DFT results

crystal & system & theory & ²⁵Mg quadrupolar coupling constant C_Q [MHz] & Voronoi spin population of the atom [electrons] \\
\hline
rock-salt MgO & Mg monovacancy adjacent to a Sc atom occupying a Mg lattice site, charge +2, spin 3/2, about C2v symmetry, nucleus: Mg with 6 O at 2.03 to 2.20 Å, 4.78 Å from the atom with the most spin, mean of 2 alike & PBEsol on HSE06 geometries & 1.60 & 0.005 \\